DFT results

Calculations on the band of the Al-O stretch of O bonded to two Al and Hf (one mode per cell) at the reacting site after the step HfCl4 → HfCl3* + Cl* on bare α-Al$_{2}$O$_{3}$(0001) slab (computational cell 1.4 nm² in area) with PBEsol (remark: such values missed their lab check in r2SCAN+rVV10; other bonds also changed, which the equation doesn't show; the product may have lower forms; less sure, as it couples to atoms that were held) yield a harmonic vibrational frequency of 722 1/cm. Calculations on the band of the O-H stretch of weakly hydrogen-bonded OH bonded to Si (the higher in wavenumber of 2 such; one mode per cell) at the reacting site after the step O-Ru(C5H5)* + H2O + H2O → O-Ru(OH)* + CpH + H2O (earlier: RuCp2 binds at O-H and loses Cp as CpH) on (101) surface of α-cristobalite SiO$_{2}$ with 4.9 Q³ silanols/nm² (computational cell 1.6 nm² in area) with PBEsol (remark: such values missed their lab check in r2SCAN+rVV10; the product may have lower forms) yield a harmonic vibrational frequency of 3547 1/cm. Calculations on the band of the bend of OH bonded to Ga (the higher in wavenumber of 2 such; one mode per cell) at the reacting site before the step O-H* + WF6 → O-WF5* + HF on amorphous InGaZnO4 with 6.9 OH per nm² (1.2 nm² cell) with r2SCAN+rVV10 (remark: such values missed their lab check in r2SCAN+rVV10; one small patch, and a learned potential made the glass) yield a harmonic vibrational frequency of 987 1/cm and an ω$_{harm}$ (D in place of H) of 732 1/cm. With rev-vdW-DF2, we obtain for the band of the Ge-H stretch of GeH bonded to three Si (one mode per cell) at the reacting site before the step Cl* + H* → HCl(g) (at two top atoms that face each other across a trough (Ge-Cl and Ge-H)) on otherwise H-covered Si(110) (1.3 nm² cell) a harmonic vibrational frequency of 2015 1/cm.